Computed values

PBEsol on HSE06 geometries run on 4H-SiC, O_C–P_Si, 4H phase, S = 1/2 center at the C h site and Si k site, net charge +2 e, local symmetry close to Cs finished: spin population summed over all C atoms = 0.31 electrons, spin population summed over all O atoms = 0.08 electrons, spin population summed over all P atoms = 0.42 electrons, spin population summed over all Si atoms = 0.19 electrons